Calculated properties

| Compound | Case | Functional | Remark | net Bader charge of the carbon atom under attack [e] | Bader charge of the double bond's other C [e] | Bader charge q of the O from the incoming molecule [e] | Atoms-in-molecules (AIM) net charge of the transferred hydrogen [e] |
|---|---|---|---|---|---|---|---|
| a-C:H with 36 at.% H (modeled as C$_{96}$H$_{54}$) | reaction C=C + H2O → C(OH)-CH of one molecule with one C=C bond, at one 1.34 Å bond picked as typical, with the attacked C bonded to 1 H and 2 C, and the double bond's other C to 3 C at angles of 117° and 126° to the bond, at the transition state | r2SCAN+rVV10 | the glass is a bond-switching model | -0.02 | -0.03 | -1.12 | 0.26 |